Simulation summary

HSE12 run on Ta-Mo compound Ta5Mo [C2/m, #12], (100) facet, d_slab = 4.9 Å finished: calculated band-gap energy = 0.00 eV